transition state of the gas-phase ligand exchange MoH2Cp2 + Al(N(CH3)2)3 → MoH(N(CH3)2)Cp2 + AlH(N(CH3)2)2, reaction path with 2S+1 = 1 / ωB97X-D3(BJ) / distance between the Al and H atoms of the bond being made 1.62 angstrom / Mayer bond order (MBO) of the Al–H bond being formed 0.76
gas-phase ligand exchange between AlH2F and SiH4 to form AlH3 and SiH3F / ωB97X-D3(BJ) / Al-H bond length in the first product (bond formed by the reaction) 1.59 angstrom / Mayer bond order (MBO) of the newly formed Al–H bond in the first product 0.95 / Hirshfeld charge q(Al) in the first product 0.49 e / newly formed Si–F bond distance in product 2 1.61 angstrom / Mayer bond order of the new Si-F bond in the second product 1.06 / charge on the silicon centre in the second product by Hirshfeld partitioning 0.43 e